Q: What does r²SCAN give for Zn<sub>19</sub>GeC<sub>20</sub>N<sub>40</sub> (No. 1)?
A: The net spin moment is 0.00 Bohr magnetons per atom.

Q: What does r²SCAN give for a (010)-oriented surface of βII-lithium orthovanadate?
A: The γ<sub>surf</sub> is 0.51 J/m².

Task: estimate the evGW0 result for Sr<sub>3</sub>B<sub>2</sub>N<sub>4</sub> (No. 221).
Answer: calculated band gap 3.94 eV

Task: estimate the r²SCAN result for Cu<sub>7</sub>V<sub>10</sub>Mg (No. 12).
Answer: formation energy per atom 0.02 eV atom⁻¹

Q: What does r²SCAN give for Zn<sub>2</sub>Os<sub>3</sub>B<sub>2</sub> (No. 194)?
A: The shear modulus is 148 GPa and the elastic modulus is 364 GPa.

Q: What does r2SCAN+rVV10 give for ZrHfBe<sub>2</sub>Te<sub>2</sub> (No. 38)?
A: The exfoliation energy is 26.1 meV/Å^2.

Task: estimate the r²SCAN result for Hg<sub>8</sub>Mg<sub>9</sub>Br<sub>18</sub> (No. 162).
Answer: formation energy per atom -1.29 eV atom⁻¹

Task: estimate the HSE06 result for Cs<sub>3</sub>H<sub>8</sub>S<sub>3</sub>Se<sub>2</sub>Br (No. 8).
Answer: calculated smallest direct gap 4.24 eV, calculated fundamental gap including spin–orbit effects 4.13 eV, density 2.51 g cm⁻³ and energy above the lowest-energy combination of other phases 14 meV per atom

Task: estimate the the study of doping limits (r2SCAN+rVV10, against HSE06's band edges) result for NaIn3Se3 (Pnnm).
Answer: E<sub>F</sub> − E<sub>V</sub> at the p-type doping limit -0.07 eV and n-type doping limit below the conduction band minimum 0.36 eV

Task: estimate the PBEsol result for Cu<sub>26</sub>NiGe<sub>3</sub> (No. 6).
Answer: formation energy per atom 0.00 eV atom⁻¹

Task: estimate the r²SCAN result for HgPtO2 (P21/c).
Answer: formation energy per atom -0.47 eV atom⁻¹

Q: What does r2SCAN+rVV10 give for Mg<sub>15</sub>Cs<sub>2</sub>H<sub>32</sub> (No. 12)?
A: The bulk modulus is 32 GPa.

Q: What does r²SCAN give for CoNiO<sub>2</sub> (No. 12)?
A: The formation energy per atom is -1.08 eV atom⁻¹.

Task: estimate the r²SCAN result for Mg<sub>2</sub>PN<sub>3</sub> (No. 136).
Answer: net spin moment 0.00 Bohr magnetons per atom

Task: estimate the r²SCAN result for In2Cr3O12 (Pbcn).
Answer: density 3.47 g cm⁻³, energy above the lowest-energy combination of other phases -61 meV per atom and E<sub>coh</sub> 4.69 eV atom⁻¹

Task: estimate the r²SCAN result for Nb<sub>3</sub>BiNa<sub>11</sub>KO<sub>16</sub> (No. 8).
Answer: calculated band gap 2.86 eV